First-principles data

Calculations on WHfC2 (space group P-6m2) with r²SCAN yield an E_f of -0.40 eV atom⁻¹.

With DFT-LDA, we obtain for HfTi₂C₂N (space group #164) (remark: doubtful: it includes the strain energy of another functional's geometry) an E_f of -1.33 eV atom⁻¹.

With PET-MAD-S 1.6 (machine-learned potential), we obtain for RuIrAgCu (space group P3m1) an E_f of 0.17 eV atom⁻¹.

With GGA-PBE, we obtain for Hf2TiNbN4 (space group I-4m2) an E_f of -1.53 eV atom⁻¹.

Calculations on ordered NbZr₀.₅Ti₀.₅N₂ (space group #99) with WC (remark: doubtful: it includes the strain energy of another functional's geometry) yield an E_f of -1.78 eV atom⁻¹.

Calculations on NaTlO₂ (space group #166) with DFT-LDA yield an E_f of -1.38 eV atom⁻¹.

Calculations on TiWPtCu (space group P4mm) with GGA-PBE (remark: doubtful: it includes the strain energy of another functional's geometry) yield an E_f of -0.15 eV atom⁻¹.

With RPBE, we obtain for SnSiO4 (space group I-4) (remark: doubtful: it includes the strain energy of another functional's geometry) an E_f of -1.87 eV atom⁻¹.

Calculations on Au2AgSn (space group P-6m2) with vdW-DF-cx yield an E_f of 0.02 eV atom⁻¹.

With GGA-PBEsol, we obtain for ordered Hf₀.₇₅Zr₀.₂₅N (space group #187) an E_f of -1.86 eV atom⁻¹.

With r²SCAN, we obtain for Ti2ScN (space group P63/mmc) an E_f of -0.97 eV atom⁻¹.

With DFT-LDA, we obtain for Ta₂NbN₃ (space group #187) (remark: doubtful: it includes the strain energy of another functional's geometry) an E_f of -1.57 eV atom⁻¹.

Calculations on TiTaC2 (space group P4/mmm) with GGA-PBEsol yield an E_f of -0.87 eV atom⁻¹.

As measured, AlYO3 (perovskite, Pnma) has a formation enthalpy of -1813.4 kJ/mol (298 K). Calculations on AlYO₃ (space group #156) with GGA-PBE yield an E_f of -2.99 eV atom⁻¹.

Calculations on TaTiGe₂Si₂ (space group #22) with GGA-PBEsol yield an E_f of -0.50 eV atom⁻¹.

With GGA-PBEsol, we obtain for NbWC (space group #129) an E_f of -0.40 eV atom⁻¹.

Calculations on CaBe₂As₂ (space group #164) with PET-MAD-S 1.6 (machine-learned potential) yield an E_f of -0.76 eV atom⁻¹.

With DFT-LDA, we obtain for BaMg₂Sb₂ (space group #164) an E_f of -0.81 eV atom⁻¹.

With PET-OMat-S (machine-learned potential), we obtain for In₃P₂Sb (space group #44) an E_f of -0.16 eV atom⁻¹.

Calculations on Ru₂Al₃ (space group #139) with GGA-PBE yield an E_f of -0.68 eV atom⁻¹.

With r2SCAN+SOC, we obtain for Mo₂TaWN₂ (space group #99) an E_f of -0.52 eV atom⁻¹.

With AM05, we obtain for CsK2Sb (space group Fm-3m) an E_f of -0.51 eV atom⁻¹.

With PET-OMAD-S (machine-learned potential), we obtain for MgAgSb (space group #216) an E_f of -0.25 eV atom⁻¹.

With GGA-PBEsol, we obtain for HfZrTi2N4 (space group Cmmm) an E_f of -1.86 eV atom⁻¹.